First-principles data

crystal	symmetry	case	theory	remark	result
a-InGaZnO<sub>4</sub> (cooling rate 3 K/ps)	-	O atom (neighbours Zn at 2.03 Å (which has 5 O), In at 2.11 Å (5 O), In at 2.19 Å (6 O), Zn at 2.21 Å (5 O)), melt-quench model no. 5, without defects	LAK ΔSCF on r2SCAN geometries	not checked against measurements; a learned potential made the glass	ΔBE(O 1s) relative to the O mean in the defect-free film -0.85 eV
amorphous In-Zn oxide (In:Zn = 2:1)	-	O atom (neighbours In at 2.12 Å (which has 5 O), In at 2.18 Å (6 O), In at 2.22 Å (5 O), In at 2.23 Å (6 O); 2.38 Å from the defect) at an O vacancy (charge +2; the missing O was bonded to 3 In and 1 Zn; nearest metals Zn at 1.9 Å, In at 2.1 Å, In at 2.4 Å, In at 2.9 Å and In at 3.3 Å)	HSE06 ΔSCF on r2SCAN geometries	not checked against measurements; a learned potential made the glass; includes a lasting rearrangement of the glass; without the cell's charged background, about 0.2 eV higher per unit of positive charge	ΔBE(O 1s) relative to the O mean in the defect-free film 0.38 eV
hydroxylated α-Al<sub>2</sub>O<sub>3</sub>(0001) surface with 15.3 bridging OH groups per nm²	-	O atom (bonded to Mo; accepting an H bond from O) of intact adsorbed MoOCl4, surface coverage 0.73 nm⁻²	PBEsol ΔSCF on r2SCAN+rVV10 geometries	not checked against measurements; a bond of the surface opens; less sure, as electrons probably drifted into a level that the hole pulls down	E<sub>B</sub>(O 1s) − E<sub>B</sub>(O 1s, O bonded to Mo in MoOCl<sub>4</sub> gas) -3.41 eV
amorphous Al<sub>2</sub>O<sub>3</sub> on an amorphous InGaZnO<sub>4</sub> substrate	-	O atom (bonded to 1 Ga at 1.89 Å, 2 Zn at 2.05 to 2.06 Å and 1 In at 2.29 Å; 2.5 Å from the defect's centre; 5.7 Å into the amorphous InGaZnO4 from the interface) at an O vacancy (charge 0; 6.4 Å into the amorphous InGaZnO4 from the interface) in a stack	HSE06 ΔSCF	atoms' shifts narrowly missed their lab check; one small model of the interface	O 1s core-level shift with respect to the mean binding energy in the interior of a-InGaZnO<sub>4</sub> without the defect 0.03 eV
HfO<sub>2</sub> with an interfacial layer of SiO<sub>2</sub> on Si<sub>0.75</sub>Ge<sub>0.25</sub>(001) strained to match silicon	-	O atom (bonded to 4 Hf at 2.10 to 2.24 Å; 4.9 Å into the amorphous HfO2 from the SiO2/HfO2 interface nearest the channel's upper face) in a stack	PBEsol ΔSCF on HSE06 geometries	atoms' shifts narrowly missed their lab check; one small model of the interface; the alloy is an ordered stand-in; a final state kept from drawing electrons into an empty level; includes this model's interface dipole	O 1s core-level shift relative to the mean binding energy inside the amorphous SiO<sub>2</sub> on the channel's top face -1.04 eV; initial-state contribution to the O 1s core-level shift relative to the mean line position inside the amorphous SiO<sub>2</sub> on the upper face of the channel 0.20 eV; O 1s final-state shift vs. the mean peak position inside the a-SiO<sub>2</sub> on the channel's top face -1.24 eV
Ir(111), with a quarter layer of O in fcc hollows (2×2)	-	O atom (bonded to H and C, and to Ir of the surface) of intact adsorbed hexafluoroacetylacetone (enol), coverage 0.98 per nm²	r2SCAN ΔSCF on r2SCAN+rVV10 geometries	not checked against measurements; a bond of the surface opens	core-level O 1s binding-energy shift (relative to O bonded to H and C in gaseous Hhfac, after adding the adsorbate-free surface's work function) -2.08 eV; initial-state part of the O 1s shift (relative to O bonded to H and C in gaseous Hhfac, after adding the adsorbate-free surface's work function) 0.71 eV; final-state (screening) part of the O 1s shift (relative to O bonded to H and C in gaseous Hhfac, after adding the adsorbate-free surface's work function) -2.79 eV
a-InGaZnO (In:Ga:Zn = 2:1:2)	-	O atom (neighbours Ga at 1.86 Å (which has 5 O), Ga at 1.91 Å (5 O), In at 2.15 Å (5 O)), melt-quench model no. 1, without defects	HSE06 ΔSCF on r2SCAN geometries	not checked against measurements; a learned potential made the glass	ΔBE(O 1s) relative to the O mean in the defect-free film -0.32 eV
a-InGaZnO (In:Ga:Zn = 1:3:6)	-	O atom (neighbours Ga at 1.85 Å (which has 4 O), Zn at 1.93 Å (4 O), Zn at 1.99 Å (4 O), Zn at 2.13 Å (4 O)), melt-quench model no. 4, without defects	LAK ΔSCF on r2SCAN geometries	not checked against measurements; a learned potential made the glass	ΔBE(O 1s) relative to the O mean in the defect-free film 0.25 eV
amorphous In-Ga oxide (In:Ga = 1:1)	-	O atom (neighbours Ga at 1.81 Å (which has 4 O), In at 2.06 Å (6 O), In at 2.30 Å (6 O); 2.9 Å from the defect) at an O vacancy (charge 0; the missing O was bonded to 1 In and 2 Ga; nearest metals Ga at 1.6 Å, In at 2.2 Å, Ga at 3.1 Å, Ga at 3.7 Å and In at 3.8 Å)	HSE06 ΔSCF on r2SCAN geometries	not checked against measurements; a learned potential made the glass	ΔBE(O 1s) relative to the O mean in the defect-free film 0.08 eV
amorphous Ga2O3	-	O atom (neighbours Ga at 1.83 Å (which has 4 O), Ga at 1.91 Å (5 O), Ga at 1.93 Å (6 O)), defect-free, quenched sample 2	r2SCAN ΔSCF	not checked against measurements; a learned potential made the glass	ΔBE(O 1s) relative to the O mean in the defect-free film 0.06 eV
wurtzite ZnO	P63mc	In on Zn's site next to a vacancy of Zn, charge -1, atom: O with 2 Zn at 1.91 Å and 1 In at 1.99 Å, 2.0 Å from the defect	r2SCAN ΔSCF	such values missed their lab check	O 1s BE shift vs. pristine crystal -0.93 eV; O 1s initial-state CLS vs. defect-free bulk -0.94 eV; screening contribution to the O 1s binding-energy shift with respect to the pristine crystal 0.01 eV
amorphous Al2O3 between TaN(001) electrodes with 4.8 more O per nm²	-	O atom (bonded to 1 Al at 1.75 Å and 1 Ta at 1.86 Å with an angle of 132°; 3.4 Å from the defect's centre; 2.0 Å into the amorphous Al2O3 from the electrode's outer plane) at an O vacancy (2.0 Å into the amorphous Al2O3 from the electrode's outer plane) in a stack	r2SCAN ΔSCF	atoms' shifts narrowly missed their lab check; one small model of the interface; the stack has a lower, rebuilt form; a lower structure may be missing; the shift's zero is unsure by a few tenths of an eV	O 1s BE shift (reference: mean peak position in defect-free amorphous Al<sub>2</sub>O<sub>3</sub>, 3–5.5 Å from the metal) -1.13 eV
α-cristobalite SiO2(101) with 4.9 single silanols per nm²	-	O atom (bonded to C and Al) of intact adsorbed Al(OMe)3, coverage 0.61 per nm²	r2SCAN ΔSCF on r2SCAN+rVV10 geometries	not checked against measurements	core-level O 1s binding-energy shift (relative to O bonded to C and Al in gaseous Al(OMe)3) -0.80 eV; initial-state part of the O 1s shift (relative to O bonded to C and Al in gaseous Al(OMe)3) -0.27 eV; final-state (screening) part of the O 1s shift (relative to O bonded to C and Al in gaseous Al(OMe)3) -0.53 eV
model of the nitrided Si(001)–SiO<sub>2</sub> interface	-	O atom (bonded to 2 Si at 1.64 Å with an angle of 133°; 2.9 Å from the defect's centre; 0.2 Å into the amorphous SiO2 from the interface) at a regular Si-Si bond with added F (charge +1; 1.2 Å into the Si from the interface) in a stack	PBEsol ΔSCF on HSE06 geometries	atoms' shifts narrowly missed their lab check; one small model of the interface	O 1s core-level shift with respect to the mean binding energy in the interior of a-SiO<sub>2</sub> without the defect -0.07 eV; initial-state component of the O 1s binding-energy shift, referenced to the average peak position inside the pristine a-SiO<sub>2</sub> 0.80 eV; core-hole screening part of the oxygen 1s XPS peak shift from the mean position inside the defect-free amorphous SiO<sub>2</sub> layer -0.87 eV
a-InGaZnO (In:Ga:Zn = 1:3:2)	-	O atom (of a hydroxyl; neighbours Zn at 2.02 Å (which has 4 O), Ga at 2.14 Å (6 O), In at 2.28 Å (5 O); H at 0.972 Å; 0.97 Å from the defect) at interstitial H (charge +1; as a hydroxyl; nearest metals Zn at 2.4 Å, Zn at 2.5 Å, Ga at 2.6 Å, Zn at 2.7 Å and In at 2.7 Å)	LAK ΔSCF on r2SCAN geometries	a learned potential made the glass; without the cell's charged background, about 0.2 eV higher per unit of positive charge	ΔBE(O 1s) relative to the O mean in the defect-free film 1.62 eV
a-In-Ga-O (cation ratio In:Ga = 3:1)	-	O atom (neighbours Ga at 1.86 Å (which has 3 O), In at 2.09 Å (5 O), In at 2.43 Å (6 O); 2.89 Å from the defect) at interstitial H (charge -1; as H on metal; nearest metals Ga at 1.5 Å, Ga at 3.0 Å, In at 3.0 Å, Ga at 3.1 Å and Ga at 3.2 Å)	r2SCAN ΔSCF	not checked against measurements; a learned potential made the glass; usually not the lowest form at this charge; without the cell's charged background, about 0.2 eV higher per unit of positive charge	ΔBE(O 1s) relative to the O mean in the defect-free film -0.56 eV